Simulation summary

According to HSE06 on r2SCAN geometries, cubic GaSb in #216 (shear plane (111), shear direction [-1-12], remaining stresses zero) (remark: on a coarse k-mesh that may miss the band edges) has a band gap at the r2SCAN maximum stress of 0.00 eV.
At the DFT-r2SCAN level, (0001) cleavage of rhombohedral Ga2O3 in #167 (corundum structure, cleaved between layers 0.60 Å apart, both surfaces Ga-terminated) (remark: on a k-mesh that may miss the band edges) shows a computed band gap at a rigid opening of 1.05 Å of 1.70 eV, a computed band gap at a rigid opening of 1.4 Å of 1.14 eV, a computed band gap at a rigid opening of 1.9 Å of 0.66 eV, a computed band gap at a rigid opening of 2.6 Å of 0.39 eV and a computed band gap at a rigid opening of 3.6 Å of 0.39 eV.
According to HSE06 on r2SCAN geometries, CdTe in F-43m (in shear on (110) along [1-10], other stresses relaxed) (remark: past the first instability in r2SCAN; on a coarse k-mesh that may miss the band edges) has a band gap at the r2SCAN maximum stress of 0.00 eV.
At the HSE06 on r2SCAN geometries level, cubic BAs in #216 (under [100] uniaxial compressive stress) (remark: on a coarse k-mesh that may miss the band edges) shows a band gap at the r2SCAN maximum stress of 0.00 eV.
At the HSE06 on r2SCAN geometries level, hexagonal ZnO in #186 (hexagonal wurtzite, (0001)[1-100] shear superimposed on a constant hydrostatic tensile preload of 2 GPa, other stresses relaxed, stress and strain zeroed after preloading) (remark: on a coarse k-mesh that may miss the band edges) shows a band gap at the r2SCAN maximum stress of 2.16 eV.
According to DFT-r2SCAN, (111) cleavage with Li occupying interstitial sites on the fracture plane in cubic C in #227 (Li areal density 4.56 nm⁻², i.e. 1 per 4 in-plane primitive cells, uncharged cell, interlayer spacing 1.54 Å at the cut) (remark: on a k-mesh that may miss the band edges) has a computed band gap at a rigid opening of 0.25 Å of 0.00 eV, a computed band gap at a rigid opening of 0.45 Å of 0.65 eV, a computed band gap at a rigid opening of 0.53 Å of 0.47 eV, a computed band gap at a rigid opening of 0.65 Å of 0.25 eV, a computed band gap at a rigid opening of 0.9 Å of 0.00 eV and a computed band gap at a rigid opening of 1.4 Å of 0.00 eV.
According to HSE06 on r2SCAN geometries, tetragonal MgF2 in #136 (rutile-type lattice, shear plane (110), shear direction [001], with relaxation of all other stresses) (remark: on a coarse k-mesh that may miss the band edges) has a band gap at the r2SCAN maximum stress of 8.87 eV.
According to DFT-r2SCAN, decohesion at a (10-10) layer of zinc atoms substituting for aluminum in hexagonal AlN in #186 (wurtzite, 1.62 Zn atoms/nm² (1 per 4 primitive surface cells), charge-neutral supercell, cleavage across an interlayer spacing of 1.79 Å, both faces terminated by Al and N, Zn in the bulk before cleavage) (remark: on a k-mesh that may miss the band edges) has a computed band gap including any defect levels of 0.26 eV.